ZnO, N on the O site, charge +1, 2 unpaired electrons, no free-carrier scattering, 1e20 defects/cm³, averaged over directions by HSE06 (partly with r2SCAN force constants) + T-matrix and Boltzmann transport (remark: the same calculation in r2SCAN missed its lab check on dopants that give free carriers; the defect's scattering is probably a little low; leaves out scattering by the defect's spin or reorientation; from a small supercell, whose images affect the defect strongly) => lattice thermal conductivity suppression (1 − κL/κL,0) at 300 K 54 %, extra thermal resistivity at T = 300 K 22 m K/kW
ZnTe, Si on the Zn site, neutral, Si relaxed off the site, like an interstitial beside a vacancy, 1e20 defects/cm³ by HSE06 (partly with r2SCAN force constants) + T-matrix and Boltzmann transport (remark: the same calculation in r2SCAN missed its lab check) => lattice thermal conductivity suppression (1 − κL/κL,0) at 300 K 46 %, extra thermal resistivity at T = 300 K 47 m K/kW
β-Ga2O3 [C2/m], Fe on Ga's site, octahedral Ga site, charge +1, 2 unpaired electrons, no free-carrier scattering, 1e20 defects/cm³, averaged over directions by r2SCAN + T-matrix and Boltzmann transport (remark: this method missed its lab check on dopants that give free carriers; the defect's scattering is probably a little low; leaves out scattering by the defect's spin or reorientation; the change in the bonds probably reaches beyond the atoms calculated; probably a little high, from the phonon mesh) => lattice thermal conductivity suppression (1 − κL/κL,0) at 300 K 5.3 %, extra thermal resistivity at T = 300 K 3.0 m K/kW
diamond (C), interstitial Fe atom, charge +2, no free-carrier scattering, 1e20 defects/cm³ by r2SCAN + T-matrix and Boltzmann transport (remark: this method missed its lab check on dopants that give free carriers) => lattice thermal conductivity suppression (1 − κL/κL,0) at 300 K 85 %, extra thermal resistivity at T = 300 K 2.5 m K/kW
zinc-blende AlP, Ta on the Al site, charge +2, no free-carrier scattering, 1e20 defects/cm³ by r2SCAN + T-matrix and Boltzmann transport (remark: this method missed its lab check on dopants that give free carriers; the defect's scattering is probably a little low) => lattice thermal conductivity suppression (1 − κL/κL,0) at 300 K 69 %, extra thermal resistivity at T = 300 K 21 m K/kW
monoclinic HfO₂, Cu on the Hf site, charge -2, 1 unpaired electron, Cu relaxed off the site, no free-carrier scattering, 1e20 defects/cm³, averaged over directions by HSE06 (partly with r2SCAN force constants) + T-matrix and Boltzmann transport (remark: the same calculation in r2SCAN missed its lab check on dopants that give free carriers; the defect's scattering is probably a little low; leaves out scattering by the defect's spin or reorientation; the host's anharmonic force constants fit less well than usual) => lattice thermal conductivity suppression (1 − κL/κL,0) at 300 K 20 %, extra thermal resistivity at T = 300 K 19 m K/kW